{"compound": "Zr2WSi2", "space_group": "P4/mbm, No. 127", "method": "LAK", "remark": "doubtful: it includes the strain energy of another functional's geometry", "ΔH_f [eV atom⁻¹]": -0.73}
{"compound": "AuCu2GaS4", "space_group": "I-42m, No. 121", "method": "HSE06", "remark": "doubtful: it includes the strain energy of another functional's geometry", "ΔH_f [eV atom⁻¹]": -0.27}
{"compound": "Hg3STe2", "space_group": "P3m1", "method": "r2SCAN", "ΔH_f [eV atom⁻¹]": -0.15}
{"compound": "TiVMn4", "space_group": "P-3m1", "method": "SevenNet-0 (machine-learned potential)", "ΔH_f [eV atom⁻¹]": -0.23}
{"compound": "Sr3Y4O9", "space_group": "R3, No. 146", "method": "BEEF-vdW", "remark": "doubtful: it includes the strain energy of another functional's geometry", "ΔH_f [eV atom⁻¹]": -3.32}
{"compound": "Mg3MnO4", "space_group": "Cmmm, No. 65", "method": "PBEsol", "ΔH_f [eV atom⁻¹]": -2.36}
{"compound": "TaPt7", "space_group": "C2/m, No. 12", "method": "WC", "remark": "doubtful: it includes the strain energy of another functional's geometry", "ΔH_f [eV atom⁻¹]": -0.41}
{"compound": "GaSbO4", "space_group": "P2/c", "method": "r2SCAN", "ΔH_f [eV atom⁻¹]": -1.84}
{"compound": "Ta2ReS2Se4", "space_group": "P3m1, No. 156", "method": "PET-OMat-S (machine-learned potential)", "remark": "doubtful: it includes the strain energy of another functional's geometry", "ΔH_f [eV atom⁻¹]": -0.61}
{"compound": "Ga5NAs3P", "space_group": "R3m", "method": "HSE06", "remark": "doubtful: it includes the strain energy of another functional's geometry", "ΔH_f [eV atom⁻¹]": -0.29}
{"compound": "Ba3NaMg4", "space_group": "P4/mmm, No. 123", "method": "PET-MAD-S 1.6 (machine-learned potential)", "ΔH_f [eV atom⁻¹]": -0.01}
{"compound": "C16H11ITe", "space_group": "P1", "method": "r²SCAN-L", "remark": "doubtful: it includes the strain energy of another functional's geometry", "ΔH_f [eV atom⁻¹]": -0.01}
{"compound": "AuPd4NiSn2", "space_group": "Amm2", "method": "SevenNet-0 (machine-learned potential)", "ΔH_f [eV atom⁻¹]": -0.36}
{"compound": "Fe8CoNi", "space_group": "P3m1", "method": "rMS-RPBEl", "remark": "doubtful: it includes the strain energy of another functional's geometry", "ΔH_f [eV atom⁻¹]": 0.13}
{"compound": "In3Al3As4Bi2", "space_group": "Cm, No. 8", "method": "PET-OMAD-S (machine-learned potential)", "ΔH_f [eV atom⁻¹]": -0.12}
{"compound": "Zn2MoO4", "space_group": "C2/c, No. 15", "method": "BEEF-vdW", "remark": "doubtful: it includes the strain energy of another functional's geometry", "ΔH_f [eV atom⁻¹]": -1.54}
{"compound": "Ni9ZnSn2", "space_group": "P4/mmm, No. 123", "method": "PET-OMat-S (machine-learned potential)", "ΔH_f [eV atom⁻¹]": -0.15}
{"compound": "Cs2Rb2HgSb2", "space_group": "R-3m, No. 166", "method": "AM05", "remark": "doubtful: it includes the strain energy of another functional's geometry", "ΔH_f [eV atom⁻¹]": -0.43}
{"compound": "Sc3Cu4", "space_group": "I4/mmm, No. 139", "method": "MS-PBEl", "remark": "doubtful: it includes the strain energy of another functional's geometry", "ΔH_f [eV atom⁻¹]": -0.19}
{"compound": "Pt2NiGa", "space_group": "P4/mmm, No. 123", "method": "RPA@PBEsol", "remark": "doubtful: it includes the strain energy of another functional's geometry", "ΔH_f [eV atom⁻¹]": -0.49}
{"compound": "WRhPtPd", "space_group": "P4mm", "method": "HSE06", "ΔH_f [eV atom⁻¹]": -0.23}
{"compound": "InAlTe2", "space_group": "Cm", "method": "SevenNet-l3i5 (machine-learned potential)", "ΔH_f [eV atom⁻¹]": -0.36}
{"compound": "orthorhombic antimony(III) sulfide", "method": "LDA", "remark": "doubtful: it includes the strain energy of another functional's geometry", "ΔH_f [eV atom⁻¹]": -0.37, "measured": "formation enthalpy = -36 kcal/mol (298 K)"}
{"compound": "SiGe", "space_group": "P4322", "method": "r2SCAN", "ΔH_f [eV atom⁻¹]": 0.01}